Relaxed structures from a DFT study of the aqueous cleavage of the In-O bond of In(OH)2(H2O)-OGa(OH)2(H2O) (a cluster model of an oxide of In, Ga, Zn or Sn, such as IGZO or ITO) by H3PO4; 3 further explicit waters

They can include metastable forms and fragments. Learned potentials proposed many of the starting structures.

An intermediate (1 Ga, 17 H, 1 In, 14 O and 1 P atoms, singlet), relaxed in B3LYP-D4 in a continuum of water:
34
pbc="F F F"
O -0.598 2.942 -0.358
Ga 0.706 2.518 0.9
O 2.387 2.455 0.111
O 0.805 3.614 2.376
O 0.046 0.813 1.453
In -0.693 -0.759 0.07
O -1.533 -2.211 -1.405
O -2.502 -1.174 1.328
O -1.952 0.817 -0.841
O 2.655 -1.295 -0.208
P 2.207 -0.59 -1.556
O 2.494 -1.445 -2.755
O 0.735 -0.183 -1.419
O 3.086 0.72 -1.642
O -2.403 1.039 2.781
O 0.304 -3.035 -3.119
O 0.605 -2.129 1.014
H -0.25 3.414 -1.129
H 2.828 1.418 -0.936
H -2.403 -1.963 1.886
H -0.027 3.614 2.872
H -1.943 -2.993 -1
H -2.618 -0.397 1.953
H -1.478 1.714 -0.708
H -2.828 0.901 -0.431
H 3.098 2.62 0.748
H -0.83 -2.556 -2.042
H -1.513 1.166 2.379
H 1.869 -1.72 0.329
H -2.949 1.757 2.425
H 1.131 -2.492 -3.017
H 0.58 -3.95 -2.962
H 0.603 0.41 2.138
H 0.38 -3.039 0.767

An intermediate (1 Ga, 17 H, 1 In, 14 O and 1 P atoms, singlet), relaxed in B3LYP-D4 in a continuum of water:
34
pbc="F F F"
O -0.301 -2.844 -0.215
Ga -1.796 -1.828 -0.695
O -3.258 -2.93 -0.806
O 0.88 2.98 0.806
O -1.917 -0.472 0.614
In -0.56 1.256 0.771
O -1.994 2.397 1.739
O -1.33 1.736 -1.304
O 3.19 2.785 -0.457
O 2 -1.929 -1.057
P 1.866 -0.353 -1.209
O 3.225 0.244 -1.383
O 1.038 -0.101 -2.541
O 1.07 0.139 -0.009
O 0.249 0.382 2.695
O -1.465 -0.763 -2.202
O 0.523 -2.231 2.325
H -1.938 -1.053 -2.997
H -4.045 -2.453 -1.111
H 1.753 2.894 0.308
H 0.492 3.831 0.547
H 0.34 -0.616 2.602
H -0.683 2.219 -1.844
H 3.92 2.897 0.171
H 3.275 1.854 -0.797
H -2.108 -0.829 1.495
H -1.576 3.184 2.119
H 0.001 -2.762 2.945
H -0.423 -3.792 -0.372
H -0.35 0.531 3.444
H 0.075 -0.4 -2.481
H -1.478 0.865 -1.773
H 1.131 -2.353 -0.749
H 0.195 -2.486 1.424

The products' complex (1 Ga, 17 H, 1 In, 14 O and 1 P atoms, singlet), relaxed in B3LYP-D4 in a continuum of water:
34
pbc="F F F"
O 0.552 -3.28 -0.999
Ga -1.151 -2.974 -0.281
O -2.135 -4.516 -0.533
O 1.674 2.097 1.864
O -0.981 -2.439 1.496
In -0.329 1.494 1.02
O -1.375 2.923 2.078
O -2.266 0.784 0.136
O 0.099 2.934 -0.721
O 1.927 -1.303 -1.849
P 1.088 0.01 -1.616
O 1.859 1.22 -2.061
O -0.221 -0.105 -2.504
O 0.669 0.017 -0.143
O 3.473 2.174 -0.069
O -1.949 -1.493 -1.139
O -0.484 -0.14 2.519
H -2.736 -1.753 -1.642
H -3.014 -4.445 -0.132
H 1.994 1.477 2.54
H 2.39 2.135 1.156
H 2.957 1.853 -0.85
H -2.65 1.405 -0.503
H 0.81 2.571 -1.303
H 0.405 3.807 -0.423
H -0.569 -3.123 2.045
H -0.747 3.533 2.495
H -1.17 0.02 3.186
H 0.54 -3.997 -1.651
H 3.738 3.08 -0.29
H -0.938 -0.671 -2.06
H -2.184 -0.1 -0.343
H 1.412 -2.141 -1.524
H -0.688 -1.054 2.103

The products' complex (1 Ga, 17 H, 1 In, 14 O and 1 P atoms, singlet), relaxed in B3LYP-D4 in a continuum of water:
34
pbc="F F F"
O 0.961 -3.267 -0.292
Ga -0.888 -2.99 -0.433
O -1.793 -4.543 -0.863
O -2.068 3.18 0.928
O -1.648 -2.284 1.114
In -0.763 1.62 0.582
O 0.591 2.324 2.228
O -2.011 0.724 -1.068
O 0.504 2.948 -0.814
O 2.598 -1.324 -0.492
P 1.76 -0.035 -0.831
O 2.659 1.159 -0.983
O 1.042 -0.296 -2.22
O 0.686 0.1 0.253
O 3.083 2.465 1.374
O -1.11 -1.661 -1.748
O -1.677 0.136 1.961
H -1.559 -2.005 -2.534
H -1.298 -5.076 -1.503
H 1.555 2.394 1.945
H -2.969 2.9 0.71
H 3.03 1.968 0.518
H -2.008 1.251 -1.883
H 0.087 3.123 -1.673
H 1.367 2.509 -1.013
H -1.576 -2.887 1.868
H 0.343 3.198 2.57
H -2.599 0.341 2.182
H 1.182 -3.892 0.415
H 3.706 1.967 1.924
H 0.208 -0.868 -2.126
H -1.71 -0.2 -1.331
H 1.982 -2.15 -0.379
H -1.667 -0.827 1.612

An intermediate (1 Ga, 17 H, 1 In, 14 O and 1 P atoms, singlet), relaxed in B3LYP-D4 in a continuum of water:
34
pbc="F F F"
O -1.248 2.833 -0.075
Ga 0.343 2.487 0.837
O 1.858 2.596 -0.233
O 0.603 3.487 2.36
O 0.056 0.656 1.26
In -0.679 -0.75 -0.247
O -1.527 -2.35 -1.513
O -1.475 -1.934 1.427
O -2.383 0.594 -0.584
O 1.392 -1.486 -0.51
P 1.701 -0.587 -1.761
O 2.188 -1.377 -2.944
O 0.357 0.168 -1.963
O 2.815 0.477 -1.375
O 2.309 -0.707 1.924
O 0.109 -3.067 -3.441
O -1.845 0.029 3.14
H -1.15 3.462 -0.805
H 2.45 1.298 -0.889
H -1.724 -1.318 2.182
H -0.192 3.497 2.915
H -0.924 -2.614 -2.284
H -2.261 -2.461 1.204
H -2.029 1.545 -0.42
H -3.115 0.456 0.04
H 2.552 3.145 0.163
H -2.385 -2.111 -1.903
H 3.113 -0.171 1.853
H -1.128 0.458 2.615
H 2.162 -1.073 1.017
H -0.251 -2.869 -4.319
H 0.908 -2.48 -3.347
H 0.881 0.256 1.642
H -1.48 -0.087 4.031
